DFT results

Formula	System	Theory	Remark	Impurity segregation energy at its preferred segregation site, relative to its preferred site in bulk rhodium (negative if bound) [eV]
fcc Rh Σ5 (310)[001] symmetric tilt grain boundary with Ta segregant	1.09 solutes per nm² of boundary	DFT (PBEsol)	the same calculation in r2SCAN missed its lab check	-0.22